Computed values

Q: What does HSE06 ΔSCF on r2SCAN+rVV10 geometries give for an F atom (bonded to C; F-C 1.33 Å; one of 3 alike) of intact adsorbed hexafluorobutadiene on pristine (0001) facet of α-phase Al₂O₃ (coverage 0.73 per nm²) (remark: its lab check passed, but had no case like this)?
A: The binding energy E_b of the fluorine 1s level with respect to the vacuum level of the surface without adsorbates (calibrated to one measured line) is 692.27 eV.

Task: estimate the r2SCAN ΔSCF on r2SCAN+rVV10 geometries result for an F atom (bonded to C, and to Ti of the surface; one of 2 alike) of intact adsorbed hexafluorobutadiene on bare (100) face of TiN (coverage 0.86 per nm²) (remark: its lab check passed, but had no case like this; partly dissociated, with a bond stretched by over 18%; at best metastable, as a reacted form is lower).
Answer: F 1s core-electron binding energy (CEBE) from E_F on a scale anchored to one measured line 685.50 eV

Q: What does PBEsol ΔSCF on r2SCAN+rVV10 geometries give for an F atom (in CHF2; bonded to C; one of 2 alike) of reacted CF2 (turned into CHF2 (with H from the slab, on Si)) on H/Si(100)-(2×1) (1 ML, one H per dimer atom) (coverage 0.85 per nm²) (remark: other products may be lower)?
A: The binding energy E_b of the fluorine 1s level with respect to the vacuum level of the surface without adsorbates (calibrated to one measured line) is 691.26 eV.

Q: What does HSE06 ΔSCF on r2SCAN+rVV10 geometries give for an F atom (in F5Mo; bonded to Mo, and to Hf of the surface; one of 3 alike) of the adsorbed product of the step O-H* + MoF6 → O-MoF5* + HF on monoclinic HfO₂(1̄11) hydroxylated to 2.3 bridged and 2.3 terminal OH groups/nm² (coverage 0.76 per nm²) (remark: its lab check passed, but had no case like this; the product may have lower forms)?
A: The binding energy E_b of the fluorine 1s level with respect to the vacuum level of the surface without adsorbates (calibrated to one measured line) is 689.93 eV.

Task: estimate the RPBE ΔSCF on r2SCAN+rVV10 geometries result for an F atom (bonded to C; F-C 1.38 Å; one of 2 alike) of intact adsorbed hexafluorobutadiene on bare Ru(0001) (coverage 0.99 per nm²) (remark: its lab check passed, but had no case like this).
Answer: F 1s core-electron binding energy (CEBE) from E_F on a scale anchored to one measured line 685.04 eV

Q: What does PBEsol ΔSCF on r2SCAN+rVV10 geometries give for an F atom (bonded to S; F-S 1.67 Å; one of 2 alike) of intact adsorbed SF4 on pristine iridium (111) substrate (coverage 0.98 per nm²) (remark: its lab check passed, but had no case like this; at best metastable, as a reacted form is lower)?
A: The F 1s core-electron binding energy (CEBE) from E_F on a scale anchored to one measured line is 684.69 eV.

Q: What does PBEsol ΔSCF on r2SCAN+rVV10 geometries give for an F atom (bonded to H, and to Mo of the surface) of intact adsorbed HF on bare Mo(110) (coverage 0.89 per nm²) (remark: its lab check passed, but had no case like this; at best metastable, as a reacted form is lower)?
A: The F 1s core-electron binding energy (CEBE) from E_F on a scale anchored to one measured line is 686.04 eV.

Task: estimate the PBEsol ΔSCF on r2SCAN+rVV10 geometries result for an F atom (in CF2; bonded to C; one of 2 alike) of reacted CF2 (turned into CHF2O (with OH from the slab, on Si)) on silanol-terminated α-quartz SiO₂(0001) slab (geminal SiOH: 9.7 nm⁻²) (coverage 0.70 per nm²) (remark: its lab check passed, but had no case like this; other products may be lower).
Answer: binding energy E_b of the fluorine 1s level with respect to the vacuum level of the surface without adsorbates (calibrated to one measured line) 692.37 eV